Simulation summary

At the RPBE ΔSCF on r2SCAN+rVV10 geometries level, a Cl atom (bonded to 3 Pt of the surface) of reacted Si2Cl6 (split into Cl3Si (on Pt), Cl2Si (on Pt) and Cl (on Pt)) on bare Pt(111) slab (coverage 0.94 per nm²) (remark: not checked against measurements; other products may be lower) shows a Cl 2p3/2 binding energy shift relative to Cl bonded to Si in gas-phase Si₂Cl₆ (work function of the adsorbate-free surface added) of -2.39 eV. According to DD-PBE0, Cl interstitial in amorphous InGaZnO₄ (cooling rate 270 K/ps) (at a site where it rests at charge -1 as a chloride ion, with Cl bonded to Zn at 2.38 Å, Zn at 2.40 Å, In at 2.75 Å, Fermi level at the conduction band minimum, against ½Cl2) (remark: a learned potential made the glass; not checked against measurements; one site in one model) has a defect formation energy E^f[X^q] for q = -1 of -1.41 eV. According to r2SCAN+rVV10 with HSE06 band edges, a Ptᵢ center in ordered In₀.₇₅Al₀.₂₅As (#215) (an ordered alloy, in the growth that favours it most, with chemical potentials relative to the elements of -1.24 eV for Pt) (remark: a lower state may be missing; the defect may not keep this charge in a larger cell; not checked against measurements) has a formation energy in the +3 charge state with the Fermi level at the valence band maximum of 3.11 eV. At the PBEsol on r2SCAN geometries level, vacancy-assisted Be migration in platinum dialuminide (#225) (on Al's site, paired with a vacancy of Al, rich limits set by the pure elements or spontaneous vacancies, ignoring other compounds) (remark: the same calculation in r2SCAN missed its lab check; diffusion in real samples may be far faster) shows an activation energy for diffusion including vacancy formation in the platinum-rich limit of 2.07 eV and an activation energy for diffusion including vacancy formation in the aluminum-rich limit of 3.37 eV. At the harmonic transition-state theory on rev-vdW-DF2 level, the surface reaction N₂H₄(ads) + Cl(ads) → NH₂NH(ads) + HCl(ads) on Mo(321) bearing 7.2 preadsorbed Cl per nm² (1.11 nm² cell) (remark: this method missed its lab check on clean surfaces' barriers; the barrier may be too high, as the path starts above the reactants' lowest state) shows a log10 of the forward rate coefficient in s⁻¹ per surface site at 200 °C, for unit coverages of the reactants of -3.2, a log10 of the forward rate coefficient in s⁻¹ per surface site at 300 °C, for unit coverages of the reactants of -0.2, a log10 of the forward rate coefficient in s⁻¹ per surface site at 400 °C, for unit coverages of the reactants of 1.9 and a lg(k_rev/s⁻¹) at 300 °C, site-normalised, unit coverages of 10.2. At the rev-vdW-DF2 level, the reaction ZrCp2Cl2* + Al(CH3)3* → ZrCp2Cl* + Al(CH3)3Cl* on Al-terminated D023-ZrAl3(110) (remark: this method missed its lab check; the path may rise further; only an estimate, as no saddle converged) shows an activation barrier from reactants adsorbed at infinite separation of 0.60 eV. At the CCSD(T)//ωB97X-D3(BJ) level, Si(CH₃)₃(N(CH₃)₂)(g) + GeH₄(g) → SiH(CH₃)₃(g) + GeH₃N(CH₃)₂(g) (remark: not checked against measurements) shows a 298 K reaction enthalpy of 55.1 kJ mol⁻¹. According to HSE06 hybrid DFT, the (S(O)–Zr(Si)) defect complex in alpha-quartz silica (#154) (net spin 1 μB at charge +3 and 0 μB at charge +2, in a metastable form at charge +2) (remark: it has rearranged away from the named sites; an unsure charge correction) has an ε(+3/+2) − Ev of 1.09 eV and an Ec − ε(+3/+2) of 6.73 eV. At the rev-vdW-DF2 level, SiI2 adsorbed on Si-terminated TaSi2(10-12) precovered with 15.7 Si per nm² (1.53 nm² cell) (remark: the surface itself rearranges; the layer rearranges into a lower form than its reference; the layer is metastable) shows a shortest bond from adsorbate Si to surface Si of 2.35 angstrom and an adsorbate I–Si bond length of 2.50 angstrom. At the r2SCAN meta-GGA level, an O atom (bonded to 2 Ga and 1 Zn; 2.49 Å from the defect) at interstitial H (charge -1; as a hydroxyl; nearest metals Ga at 2.3 Å, Zn at 2.4 Å, Ga at 2.6 Å, Ga at 3.1 Å and Zn at 3.2 Å) in a-Ga-Zn-O (cation ratio Ga:Zn = 5:1) (remark: not checked against measurements; a learned potential made the glass; metals trap two of the electrons; without the cell's charged background, about 0.2 eV higher per unit of positive charge; with the core hole its sign may differ) shows an initial-state O 1s core-level shift (CLS) from the mean O binding energy in the defect-free film of 0.05 eV and a ΔEB(O 1s, initial state) with respect to the same site in the defect-free cell of -0.20 eV. At the RPBE//rev-vdW-DF2 level, CH₂CHCCH(a) → CH₂CHCC(a) + H(a) on Ti₅Si₃(0001)-Si/Ti (remark: the program warned about an electronic state) shows a forward activation barrier from the adsorbed reactant of 1.51 eV and a TS energy vs. gas-phase reactant of -1.90 eV. At the r2SCAN meta-GGA level, interfacial Mn at coincident Rh(111)/w-AlN(0001̄) (N-terminated) (one solute atom per 0.75 nm², matched at 4:3 surface cells, rotated by 30°, AlN strained by -0.1% and -0.1%) (remark: this method missed its lab check; an idealized interface, with no sites tried inside the AlN) shows a Rice-Wang change in cleavage work per impurity atom (negative when embrittling), impurity left on the Rh side of the cleaved interface of 0.29 eV and a solute-induced change in work of separation, with the solute on the Rh side after fracture of 0.06 J/m^2.